gaseous S(OtBu)2⁺, doublet, cation of: bis(tert-butoxo)sulfur by ωB97X-D3(BJ) → Hirshfeld atomic charge of S 0.48 e, Hirshfeld charge on each tert-butoxo ligand 0.26 e, unpaired spin population on sulfur from Hirshfeld analysis 0.60, lowest Hirshfeld spin population on one tert-butoxo ligand 0.17, highest Hirshfeld spin population on one tert-butoxo ligand 0.23